Calculations on nitrogen incorporated on the oxygen sublattice in Ba$_2$ZrTiO$_6$ [Fm-3m, No. 225] (1/24 substitution) with vdW-DF2 yield a total magnetization of the cell of 1 μ_B and a maximum local spin moment of 0.731 μ_B.

With PBE, we obtain for Bi substituting for Ni in NiS [R-3m] (1 in 14) a total magnetization of the cell of 0.003 μ_B and a maximum local spin moment of 0.000 μ_B.

Calculations on iron incorporated on the molybdenum sublattice in WMoS$_3$Se [P3m1, No. 156] (1/4 substitution) with LDA yield a total magnetization of the cell of 2 μ_B and a maximum local spin moment of 1.607 μ_B.

With PBEsol, we obtain for the neutral aluminum vacancy in MgInAlO$_4$ [R3m, No. 160] (28-atom supercell) a total magnetization of the cell of 3.001 μ_B and a maximum local spin moment of 0.467 μ_B.

Calculations on lead incorporated on the scandium sublattice (9-fold site) in ScSbSeTe$_2$ [Cm, No. 8] (1/6 substitution) with LDA (remark: doubtful) yield a total magnetization of the cell of 0.070 μ_B and a maximum local spin moment of 0.012 μ_B.

With HSE03, we obtain for N substituting for O (site 1 of 4) in KLaFeTaO6 [P4mm] (16.7% N) (remark: not the ground state) a total magnetization of the cell of 4.003 μ_B and a maximum local spin moment of 3.453 μ_B.

With mBJ, we obtain for the neutral hafnium vacancy in HfTiO$_4$ (hafnium titanate) [P2$_1$2$_1$2, No. 18] (24-atom supercell) a total magnetization of the cell of 4 μ_B and a maximum local spin moment of 0.768 μ_B.

With RPBE, we obtain for a neutral Ba vacancy (site 2 of 4) in Ba3SSe2 [P-6m2] (36-atom cell) (remark: doubtful: the moment doesn't fit the electron count, so bands are partly filled on this k-mesh) a total magnetization of the cell of 1.864 μ_B and a maximum local spin moment of 0.184 μ_B.

With PBE+D3(BJ), we obtain for C substituting for N (site 4 of 8) in Ge3Si3N8 [Cc] (1 in 16) (remark: doubtful) a total magnetization of the cell of 1 μ_B and a maximum local spin moment of 0.870 μ_B.

Calculations on Ge substituting for In (site 3 of 3) in In3AlO6 [R3] (16.7% Ge) with PBEsol (remark: doubtful) yield a total magnetization of the cell of 0.094 μ_B and a maximum local spin moment of 0.019 μ_B.

Calculations on Mn substituting for V in TiVO3 [R-3] (1 in 8) with PBE yield a total magnetization of the cell of 2 μ_B and a maximum local spin moment of 4.116 μ_B.

With PBEsol, we obtain for N substituting for O (next to 1 Fe and 2 Nb) in FeNbO4 [Cmmm] (1 in 24) (remark: doubtful) a total magnetization of the cell of 0.336 μ_B and a maximum local spin moment of 4.077 μ_B.